DFT-r2SCAN gives B6MoNb2 (space group P6/mmm, #191) a ρλ product along the least favorable axis of 9.48 ×10⁻¹⁶ Ω m².
DFT-r2SCAN predicts that Au2Ga2La (space group P4/nmm, #129) has a shear modulus of 34.0 GPa, a Young's modulus of 91.8 GPa, a Poisson's ratio ν of 0.35, a density of 10.7 g/cm3, a bulk modulus B of 101 GPa and an elastic anisotropy (universal index) of 0.61.
r²SCAN+rVV10 predicts that K3Pu2Te6Y (space group C2/m, #12) has an electron DOS mass mde of 13 m0, an effective DOS Nc (T = 300 K) of 1.1e+21 per cm³, an energy offset of the next same-spin conduction band of 0.00 eV, a density of states effective mass of holes of 10 m0, a Nv at room temperature of 8.3e+20 per cm³ and a separation of the two highest valence bands in the VBM spin channel of 0.00 eV.
DFT-r2SCAN gives LaPaPt2Ge2 (space group P-3m1) a Ge 4p electron count per atom (filled states) of 2.9 and a normalized first moment of the occupied Ge 4p projected density of states about EF of -2.74 eV.